Calculated properties

| Formula | System | Theory | Remark | Result |
|---|---|---|---|---|
| free-standing single layer of 1T-PtSe2 with one adsorbed hafnium atom | - | DFT-HSE06 | the same atoms are lower as another defect; a hybrid suits the metal reservoir poorly; not checked against measurements | neutral defect formation energy (hcp hafnium reference) -0.18 eV |
| methylated amorphous SiO2 with 2.8 Si-CH3/nm² and 1.4 OH/nm² (model of SiOCH) | reaction O-H* + RuO4 → O-RuO3(OH)*, surface cell area 1.45 nm² | rev-vdW-DF2//r²SCAN+rVV10 | r2SCAN+rVV10 missed its lab check on barriers; one patch of a glass that a learned potential made; the slab may have a lower form | transition-state level, with the zero of energy at the separated reactants 0.83 eV |
| inward C diffusion at stepped Ir(211) | 1.4 C/nm², most stable site at depth ≤ 2.15 Å → most stable site at 2.15–4.3 Å depth | r²SCAN+rVV10 + harmonic transition-state theory on rescaled rev-vdW-DF2 geometries and vibrations | - | decadic logarithm of the 200 °C rate coefficient in s⁻¹ -16.5; decadic logarithm of the 300 °C rate coefficient in s⁻¹ -11.4; decadic logarithm of the 400 °C rate coefficient in s⁻¹ -7.8 |
| gas-phase dissociation HfH(iPr)3 → HfH(iPr)2 + iPr | - | r²SCAN-D4//ωB97X-D3(BJ) | not checked against measurements | bond cleavage energy at 0 K 2.94 eV |